We ran PBEsol ΔSCF on r2SCAN+rVV10 geometries on a surface O atom (bonded to 2 Si, and to Zr of the adsorbate; 1.4 Å below the adsorbate-free surface's top heavy atom) beside reacted Zr(NEtMe)4 (split into C9H24N3Zr (on O and Si) and C3H8N (on Si)) on dried a-SiO2 with strained, exposed Si atoms and 1.4 free OH groups per nm² (coverage 0.69 per nm²) (remark: its lab check passed, but had no case like this; one small patch, and a learned potential made the glass; the surface is metastable, as it has a lower form; other products may be lower) and found that its E_B(O 1s) (adsorbate-free surface E_vac = 0, calibrated to one experimental line) is 537.77 eV and its XPS chemical shift of O 1s from the substrate component is -0.41 eV.
When a surface O atom (bonded to 2 H and Hf; donating 2 H bonds to O; 3.0 Å below the adsorbate-free surface's top heavy atom) beside intact adsorbed hexafluoroacetylacetone (enol) on a-HfO2 with OH coverage of 6.7 nm⁻² (coverage 0.84 per nm²) is calculated with r2SCAN ΔSCF on r2SCAN+rVV10 geometries (remark: its lab check passed, but had no case like this; one small patch, and a learned potential made the glass; at best metastable, as a reacted form is lower; a bond of the surface opens), the E_B(O 1s) (adsorbate-free surface E_vac = 0, calibrated to one experimental line) is 537.36 eV, the XPS chemical shift of O 1s from the substrate component is 3.01 eV, the O 1s BE shift from the substrate line (initial-state part only) is 1.43 eV and the final-state (screening) contribution to the O 1s binding energy shift from the substrate line is 1.58 eV.
When a surface O atom (bonded to 2 Al, and to Al of the adsorbate; level with the adsorbate-free surface's top heavy atom) beside intact adsorbed AlMe2Cl on bare amorphous Al2O3 (coverage 0.90 per nm²) is calculated with r2SCAN ΔSCF on r2SCAN+rVV10 geometries (remark: its lab check passed, but had no case like this; one small patch, and a learned potential made the glass; at best metastable, as a reacted form is lower), the E_B(O 1s) (adsorbate-free surface E_vac = 0, calibrated to one experimental line) is 536.89 eV, the XPS chemical shift of O 1s from the substrate component is 0.02 eV, the O 1s BE shift from the substrate line (initial-state part only) is -0.12 eV and the final-state (screening) contribution to the O 1s binding energy shift from the substrate line is 0.14 eV.
We ran PBEsol ΔSCF on r2SCAN+rVV10 geometries on an O atom (bonded to C and Pd; one of 4 alike) of gaseous bis(acetylacetonato)palladium (Pd(acac)2) (isolated molecule) (remark: its lab check passed, but lacked some of these elements) and found that its oxygen 1s ionisation energy referred to the vacuum level and calibrated against one measured line is 537.27 eV and its ΔBE(O 1s) vs. gas-phase H2O (reference O bonded to 2 H) is -2.63 eV.